Calculated properties

initially bare 4H-SiC(11-20), after adsorbing 14.9 H per nm², 1.07 nm² cell
functional: rev-vdW-DF2//r²SCAN+rVV10
remark: r2SCAN+rVV10 missed its lab check on level shifts
vacuum potential energy step change from the unmodified surface, relative to the deep-slab potential: -0.95 eV

AgBiP₂Se₆ monolayer with the CuInP₂S₆ prototype structure, without the polar distortion, at its own equilibrium lattice
functional: r²SCAN+rVV10
remark: not checked against measurements
E − E_polar: 0.99 meV per 10-atom cell

SiH2Cl2 adsorbed on fluorinated rutile GeO2(110), with 5.6 terminal F and 5.6 bridging F per nm², coverage 0.93 per nm², reacted: split into SiHFCl2 (with F from the surface, unbound) and H (on Ge), 1 Si-H bond opened
functional: ωB97M-V//r²SCAN+rVV10
remark: not checked against measurements; depends on the slab's thickness; other products may be lower
ΔE_ads, reactive, from the gas phase (exothermic < 0): -1.32 eV

OH-terminated m-HfO₂(1̄11) (terminal OH: 2.3 nm⁻², bridging OH: 2.3 nm⁻²), C atom (bonded to 3 H and N; one of 8 alike) of intact adsorbed Sn(NMe2)4, at a coverage of 0.76/nm²
functional: PBEsol ΔSCF on r²SCAN+rVV10 geometries
remark: not checked against measurements; at best metastable, as a reacted form is lower
C 1s core-level shift relative to C bonded to 3 H and N in gas-phase Sn(NMe2)4: -0.57 eV

amorphous Ga-Zn oxide (Ga:Zn = 5:1), O atom (bonded to 3 Ga and 1 Zn; to 2 Ga and 1 Zn without the defect; 3.37 Å from the defect) at an O vacancy with one H 2.1 Å away (charge -1; as H on metal; the missing O was bonded to 3 Ga; the metals nearest to the vacant site are Ga at 1.5 Å, Ga at 1.7 Å, Ga at 2.5 Å, Ga at 3.5 Å and Zn at 3.5 Å)
functional: r2SCAN
remark: such values missed their lab check; a learned potential made the glass; metals trap two of the electrons
C_Q (e²qQ/h) of ¹⁷O: -2.79 MHz
quadrupole asymmetry parameter η: 0.63

reaction Ir(C2H4)2(Cp)* → Ir(C2H4)2* + (Cp)* on Ir(111) precovered with 5.6 CO per nm², slab cell with a surface area of 1.61 nm²
functional: harmonic transition-state theory on r²SCAN+rVV10//rev-vdW-DF2
remark: the same calculation in rev-vdW-DF2 missed its lab check on clean surfaces' barriers; DFT didn't follow the whole path; may be too fast, as any rise to the separated fragments isn't counted
log10(k1/s⁻¹), forward step, T = 200 °C: 5.5
log10(k1/s⁻¹), forward step, T = 300 °C: 6.5
log10(k1/s⁻¹), forward step, T = 400 °C: 7.2

NbN (P6̄m2, No. 187), vacancy-mediated migration of Ca, on the Nb sublattice, in a pair with one Nb vacancy
functional: RPBE on r²SCAN geometries
remark: not checked against measurements; a structure wasn't relaxed in its final electronic state
solute–vacancy binding energy (positive = attractive): 0.76 eV

Rh at the Σ3 (111)[1-10] symmetric tilt grain boundary in bcc Mo, one solute atom per 0.69 nm²
functional: RPBE
remark: only its sign in r2SCAN was checked against measurements
Rice-Wang strengthening energy per solute atom (positive = strengthening, negative = embrittling), solute in its most stable site on either fracture surface: 0.01 eV

zincblende ZnSe, H–H complex (Hᵢ–Hᵢ), q = 0, D2d
functional: RPBE at r²SCAN's lattice
hydrogen–hydrogen bond distance in the defect centre (cell of 64 sites, Brillouin zone sampled at one point): 0.749 Å

reaction SiH2I2* → SiHI2* + H* on Si-terminated IrSi(011) (axes b < a < c) precovered with 2.5 CH2CHCH2 per nm², slab cell with a surface area of 1.57 nm²
functional: harmonic transition-state theory on optB88-vdW//rev-vdW-DF2
remark: the same calculation in rev-vdW-DF2 missed its lab check on clean surfaces' barriers; the layer rearranges into a higher form than its reference, and a lower one may exist
log10(k_rev/s⁻¹) at 300 °C, per site at unit coverages: -4.2

bixbyite In2O3 (Ia-3), N on O's site next to Zn on In's site, charge +4, C1 symmetry, local vibrational mode: the 3rd highest of 4 found about its light atoms
functional: r2SCAN
remark: its lab check passed, but had no case like this; the defect has a further local mode, which wasn't calculated
harmonic ¹⁴N → ¹⁵N isotope shift for the defect N atom: -6.3 cm-1

a-In-Ga-O (cation ratio In:Ga = 1:5), Ga atom (bonded to 4 O; 2.63 Å from the defect) at interstitial H (charge +1; as a hydroxyl; nearest metals Ga at 2.4 Å, Ga at 2.6 Å, Ga at 2.7 Å, In at 2.8 Å and In at 2.9 Å)
functional: r2SCAN
remark: not checked against measurements; a learned potential made the glass; without the cell's charged background, about 0.2 eV higher per unit of positive charge; with the core hole its sign may differ
initial-state Ga 1s core-level binding energy shift relative to the Ga average in the defect-free film: 0.20 eV
initial-state Ga 1s core-level binding energy shift relative to the same atom in the defect-free structure: -0.02 eV

RhAl (Pm3̄m, No. 221), Bi at the Rh position (Bi(Rh)), Δμi ≤ 0 and vacancy E_f ≥ 0 as the only bounds on the rich limits, no limits from other compounds
functional: RPBE on r²SCAN geometries
remark: not checked against measurements; may not be converged with the cell's size
solution energy of Bi under Rh-rich conditions, relative to bulk Bi: 5.92 eV
solution energy of Bi under Al-rich conditions, relative to bulk Bi: 4.33 eV

the aqueous cleavage of the Si-N bond of Si(NH2)2(OH)-NH2 (a cluster model of silicon nitride) by two HF, 3 further explicit waters, etchant at 1 mol/L, its parts already together, a second alternative to the lowest path found, associative path
functional: ωB97M-V/C-PCM//B3LYP-D4
remark: this method missed its lab check; ωB97M-V's Si-N barriers are far below those from measured etch rates
Gibbs free energy barrier at 25 °C (largest rise from the reactants or any preceding minimum): 43.8 kJ/mol

ZB InP, antisite In on the P sublattice (In(P)), charge +2, spin 1, about C3v symmetry, nucleus: P with 4 In at 2.54 to 2.55 Å, 8.39 Å from the atom with the most spin, mean of 6 alike
functional: PBEsol on HSE06 geometries
remark: the ground state is unsure; the isotropic part lacks core polarization; in a test radical the isotropic part was over 25% off the all-electron value
isotropic ³¹P hyperfine coupling constant: 11.6 MHz
³¹P dipolar HFC A_dip (A∥ = A_iso + 2A_dip): 2.71 MHz

a Ga dangling bond (backed by three N) near the interface of SiO2 on the polar faces of Al0.25Ga0.75N, 0.6 Å into the Al0.25Ga0.75N from interface 1, the metal face, (0001), of Al0.25Ga0.75N against SiO2, total charge 0, reaction: Ga-H → bare Ga + H on a nearby anion
functional: RPBE + transition-state theory with a kT/h prefactor
remark: one path at one site in one model; no saddle lies above both ends; not checked against measurements
log10(kf/s⁻¹) with zero-point energy correction at 125 °C: -10.8
log10(kf/s⁻¹) with zero-point energy correction at 400 °C: -0.9

β-Ga2O3 (C2/m), Be on Ga's site, charge 0, spin 1/2, on the Ga site with 4 O at a mean 1.84 Å, about Cs symmetry, nucleus: O with 1 Be at 1.60 Å and 2 Ga at 1.83 to 1.94 Å, 2.69 Å from the atom with the most spin, mean of 2 alike
functional: r²SCAN on HSE06 geometries
remark: in a test radical the isotropic part was over 25% off the all-electron value
isotropic part of the ¹⁷O hyperfine tensor: -5.23 MHz
axial component of the ¹⁷O hyperfine tensor, (A∥ − A_iso)/2: -6.84 MHz

hydroxylated anatase-phase TiO₂ (001), terminal OH site density 4.7 per nm², reaction OH* + N2H4 → NHNH2* + H2O (surface group's replacement), in-plane supercell area 1.28 nm²
functional: rev-vdW-DF2//r²SCAN+rVV10
remark: not checked against measurements
pre-reaction adsorption energy, negative when bound: -0.87 eV
energy of reaction between isolated reactants and isolated products: 0.35 eV
reaction energy from separated reactants to separated products, best site found: -0.03 eV
energy change from separated reactants to products still adsorbed on the surface: -0.16 eV
desorption energy of the volatile product: 0.51 eV

an isolated pair of neutral Os and Ir atoms, lowest electronic state found, spin-unrestricted
functional: scalar-relativistic r²SCAN
total spin squared ⟨S²⟩ at an interatomic distance of 0.45 Å: 0.75
total spin squared ⟨S²⟩ at an interatomic distance of 0.5 Å: 3.76
total spin squared ⟨S²⟩ at an interatomic distance of 0.6 Å: 3.76
total spin squared ⟨S²⟩ at an interatomic distance of 0.7 Å: 8.76
total spin squared ⟨S²⟩ at an interatomic distance of 0.8 Å: 8.76
total spin squared ⟨S²⟩ at an interatomic distance of 0.9 Å: 8.76

molybdenite (MoS₂) (P6₃/mmc, No. 194), Cl at the S position (Cl(S)), total magnetic moment 0 μB for q = +1 and 1 μB for q = 0
functional: HISS
remark: such barriers missed their lab check, and real ones can be far lower
classical barrier to hole trapping by the defect in charge state 0, from configuration-coordinate curves: 0.11 eV

bare InN(101̄0), reaction Al(CH3)3(g) → Al(CH3)2* + CH3* (dissociative adsorption; Al(CH3)2 goes to the N atom and CH3 to the In atom) at two top atoms that face each other across a trough (bare In and bare N), in-plane supercell area 1.61 nm²
functional: HSE06-D3(BJ)//r²SCAN+rVV10
remark: r2SCAN+rVV10 missed its lab check on barriers
barrier height referenced to the adsorbed state: -0.01 eV
relative energy of the transition state (zero = separated reactants): -2.67 eV
activation energy for the back reaction: 0.01 eV
overall barrier height, largest energy difference between any state and a later, higher one: 0.00 eV

gas-phase ligand exchange Cu(dmap)2 + Al(CH3)2Cl → Cu(dmap)Cl + Al(dmap)(CH3)2, dmap: 1-dimethylamino-2-propoxide
functional: ωB97M-V//ωB97X-D3(BJ)
Eckart-barrier tunneling enhancement factor at the highest saddle point at 100 °C: 1
Eckart-barrier tunneling enhancement factor at the highest saddle point at 200 °C: 1
Eckart-barrier tunneling enhancement factor at the highest saddle point at 300 °C: 1
Eckart-barrier tunneling enhancement factor at the highest saddle point at 400 °C: 1

BiSbTe₃ (P2/m, No. 10), As at the Te position (As(Te)), ordered alloy, 2n site with mixed 1 Sb / 2 Bi coordination, mean neighbour distance 3.04 Å
functional: r²SCAN+rVV10 with HSE06 band edges + a hydrogenic model with r²SCAN's band mass
remark: an unsure finite-size correction; spin-orbit coupling matters here, and is left out; this method missed its lab check
trap level Et − Ev (0/−): 0.00 eV
trap depth Ec − Et (0/−): 0.60 eV

amorphous In-Ga-Zn oxide (In:Ga:Zn = 1:1:4), Zn atom (neighbours O at 2.01, 2.05 and 2.13 Å; H at 1.64 Å; nearest metal Zn at 2.79 Å; 1.64 Å from the defect) at an O vacancy with one H 2.3 Å away (charge 0; as H on metal; the missing O was bonded to 1 In and 3 Zn; the metals nearest to the vacant site are Zn at 1.7 Å, Zn at 1.8 Å, Zn at 1.8 Å, In at 2.3 Å and Ga at 3.6 Å)
functional: LAK on r²SCAN geometries
remark: not checked against measurements; a learned potential made the glass; it may ionize in a larger cell; the isotropic part lacks core polarization; this form is never the stable one in HSE06
zinc-67 isotropic hyperfine constant: -29.6 MHz
⁶⁷Zn hyperfine coupling Axx (smallest-magnitude principal value): -23.4 MHz
principal value of A(⁶⁷Zn) with the second-largest magnitude: -30.6 MHz
⁶⁷Zn hyperfine coupling Azz (largest-magnitude principal value): -34.9 MHz